First-principles data

H-atom loss on electron ionization of gaseous GaH3(NH3) (products: GaH2(NH3)⁺ + H + 2 e⁻) by B2GP-PLYP-D3(BJ)//ωB97X-D3(BJ) (remark: not checked against measurements) -> thermodynamic threshold energy at 0 K 9.01 eV
gas-phase dissociative electron attachment e⁻ + SnH(OMe) → SnH⁻ + OCH3 by B2GP-PLYP-D3(BJ)//ωB97X-D3(BJ) (remark: not checked against measurements) -> thermodynamic threshold energy at 0 K 2.24 eV
gas-phase dissociative ionization e⁻ + CH2NMe2 → NMe2 + CH2⁺ + 2 e⁻, parent molecule: dimethylaminomethyl radical by ωB97M-V//ωB97X-D3(BJ) (remark: not checked against measurements) -> thermodynamic threshold energy at 0 K 14.41 eV
the gas-phase dissociative ionization e⁻ + Ru(acac) → Ru⁺ + acac + 2 e⁻, acac: acetylacetonato by B2GP-PLYP-D3(BJ)//ωB97X-D3(BJ) (remark: not checked against measurements; a ground state's spin is unsure; an atom's spin-orbit lowering may be too small) -> thermodynamic threshold energy at 0 K 10.53 eV
gas-phase dissociative ionization e⁻ + Ti(NEt2)2 → Ti(NEt2)⁺ (rearranged) + NEt2 + 2 e⁻ by B2GP-PLYP-D3(BJ)//ωB97X-D3(BJ) (remark: not checked against measurements) -> thermodynamic threshold energy at 0 K 9.13 eV
the gas-phase dissociative electron attachment e⁻ + V(NH2)2 → V(NH2) + NH2⁻ by ωB97M-V//ωB97X-D3(BJ) (remark: not checked against measurements) -> thermodynamic threshold energy at 0 K 3.06 eV
gas-phase dissociative electron attachment e⁻ + MoO2Cl(OiPr) → MoO2Cl⁻ + OiPr by PBE0-D3(BJ)//ωB97X-D3(BJ) (remark: not checked against measurements; a ground state's spin is unsure) -> thermodynamic threshold energy at 0 K 1.74 eV
O-atom loss on electron ionization of gaseous RuO2Br (products: RuOBr⁺ + O + 2 e⁻) by PBE0-D3(BJ)//ωB97X-D3(BJ) (remark: not checked against measurements; a ground state's spin is unsure) -> thermodynamic threshold energy at 0 K 13.87 eV
gas-phase electron-impact dissociative ionization TaF5 + e⁻ → F⁺ + TaF4 + 2e⁻ by B2GP-PLYP-D3(BJ)//ωB97X-D3(BJ) (remark: not checked against measurements) -> thermodynamic threshold energy at 0 K 23.39 eV
dissociative ionization of gaseous CrCl by electron impact to give Cr + Cl⁺ + 2 e⁻ by PBE0-D3(BJ)//ωB97X-D3(BJ) (remark: not checked against measurements) -> thermodynamic threshold energy at 0 K 16.74 eV
gas-phase ion-pair formation e⁻ + PhNMe2 → Ph⁺ + NMe2⁻ + e⁻, parent molecule: N,N-dimethylaniline by r²SCAN-D4//ωB97X-D3(BJ) (remark: not checked against measurements) -> thermodynamic threshold energy at 0 K 11.49 eV
gas-phase dissociative ionization e⁻ + In(SiMe3)Cl2 → In(SiMe3)Cl + Cl⁺ + 2 e⁻ by ωB97M-V//ωB97X-D3(BJ) (remark: not checked against measurements) -> thermodynamic threshold energy at 0 K 16.99 eV
gas-phase electron-impact dissociative ionization AlOCl + e⁻ → O⁺ + AlCl + 2e⁻ by CCSD(T)//ωB97X-D3(BJ) (remark: not checked against measurements) -> thermodynamic threshold energy at 0 K 17.84 eV
gas-phase negative-ion formation process IrH + e⁻ → H + Ir⁻ by r²SCAN-D4//ωB97X-D3(BJ) (remark: not checked against measurements) -> thermodynamic threshold energy at 0 K 1.54 eV
the gas-phase ion-pair formation e⁻ + Ga(OH) → Ga⁺ + OH⁻ + e⁻ by PBE0-D3(BJ)//ωB97X-D3(BJ) (remark: not checked against measurements) -> thermodynamic threshold energy at 0 K 9.00 eV
the gas-phase dissociative ionization e⁻ + SiCl2(NHMe2) → SiCl(NHMe2)⁺ + Cl + 2 e⁻ by r²SCAN-D4//ωB97X-D3(BJ) (remark: not checked against measurements) -> thermodynamic threshold energy at 0 K 10.46 eV
gas-phase dissociative ionization e⁻ + Ta(NtBu)Br → TaBr⁺ + NtBu + 2 e⁻ by PBE0-D3(BJ)//ωB97X-D3(BJ) (remark: not checked against measurements; a ground state's spin is unsure) -> thermodynamic threshold energy at 0 K 13.19 eV
gas-phase ion-pair dissociation e⁻ + GaBr3(CO) → GaBr2(CO)⁺ + Br⁻ + e⁻ by B2GP-PLYP-D3(BJ)//ωB97X-D3(BJ) (remark: not checked against measurements) -> thermodynamic threshold energy at 0 K 7.64 eV
H-atom loss on electron ionization of gaseous SbH2 (products: SbH⁺ + H + 2 e⁻) by B2GP-PLYP-D3(BJ)//ωB97X-D3(BJ) (remark: not checked against measurements) -> thermodynamic threshold energy at 0 K 11.12 eV
H-atom loss on electron ionization of gaseous SiH3(NCO) (products: SiH2(NCO)⁺ + H + 2 e⁻) by r²SCAN-D4//ωB97X-D3(BJ) (remark: not checked against measurements) -> thermodynamic threshold energy at 0 K 11.44 eV
gas-phase dissociative ionization e⁻ + Ta(NtBu)(NH2) → Ta(NH2)⁺ + NtBu + 2 e⁻ by ωB97M-V//ωB97X-D3(BJ) (remark: not checked against measurements; a ground state's spin is unsure) -> thermodynamic threshold energy at 0 K 12.73 eV
gas-phase dissociative ionization e⁻ + AlMe2(nPr) → AlMe2 + nPr⁺ (rearranged) + 2 e⁻ by ωB97M-V//ωB97X-D3(BJ) (remark: not checked against measurements) -> thermodynamic threshold energy at 0 K 10.50 eV
electron-capture-induced dissociation of vapor-phase B(PH3) into PH3 and B⁻ by PBE0-D3(BJ)//ωB97X-D3(BJ) (remark: not checked against measurements; a ground state's spin is unsure) -> thermodynamic threshold energy at 0 K 0.23 eV
gas-phase dissociative electron attachment e⁻ + ZrF(NMe2) → Zr(NMe2)⁻ + F by PBE0-D3(BJ)//ωB97X-D3(BJ) (remark: not checked against measurements; a ground state's spin is unsure) -> thermodynamic threshold energy at 0 K 6.19 eV
gas-phase ion-pair dissociation e⁻ + CHCl2Br → CCl2Br⁺ + H⁻ + e⁻ by CCSD(T)//ωB97X-D3(BJ) (remark: not checked against measurements) -> thermodynamic threshold energy at 0 K 11.23 eV
gas-phase dissociative electron attachment e⁻ + hmds → (CH3)2SiNSi(CH3)3 + CH3⁻, parent molecule: bis(trimethylsilyl)aminyl radical by PBE0-D3(BJ)//ωB97X-D3(BJ) (remark: not checked against measurements) -> thermodynamic threshold energy at 0 K 1.76 eV
gas-phase ion-pair formation e⁻ + i-C4H10 → iBu⁺ (rearranged) + H⁻ + e⁻, parent molecule: isobutane by PBE0-D3(BJ)//ωB97X-D3(BJ) (remark: not checked against measurements) -> thermodynamic threshold energy at 0 K 10.01 eV
EI fragmentation HfCl(NH2)2 + e⁻ → [NH2]⁺ + HfCl(NH2) + 2e⁻ (gas phase) by CCSD(T)//ωB97X-D3(BJ) (remark: not checked against measurements; the spin-orbit correction may lower a closed shell slightly too much) -> thermodynamic threshold energy at 0 K 15.43 eV
gas-phase dissociative electron attachment e⁻ + IrMeCl → IrMe + Cl⁻ by CCSD(T)//ωB97X-D3(BJ) (remark: not checked against measurements; a ground state's spin is unsure) -> thermodynamic threshold energy at 0 K -0.25 eV
gas-phase dissociative ionization e⁻ + AsMe2 → AsMe + CH3⁺ + 2 e⁻ by CCSD(T)//ωB97X-D3(BJ) (remark: not checked against measurements) -> thermodynamic threshold energy at 0 K 12.29 eV
gas-phase ion-pair dissociation e⁻ + AsH(OH) → As(OH)⁺ + H⁻ + e⁻ by B2GP-PLYP-D3(BJ)//ωB97X-D3(BJ) (remark: not checked against measurements) -> thermodynamic threshold energy at 0 K 10.59 eV
the gas-phase ion-pair formation e⁻ + RhH(CO)4 → RhH(CO)3⁻ + CO⁺ + e⁻ by r²SCAN-D4//ωB97X-D3(BJ) (remark: not checked against measurements) -> thermodynamic threshold energy at 0 K 13.31 eV